Computed values

We ran MACE-MPA-0 (machine-learned potential) on ZrTi2N2O in I4mm (+1.5% biaxial strain in the (100) plane) and found that its average volume per atom is 11.0 Å³/atom.
We ran PBE on ordered AlP0.25Sb0.5As0.25 in Pm and found that its average volume per atom is 25.8 Å³/atom.